optB88-vdW run on Mg2Au3Bi intermetallic (P4/mmm), (101) surface plane, 6.3 Å thick (remark: doubtful: it includes the strain energy of another functional's geometry) finished: surface energy σ = 1.01 J/m2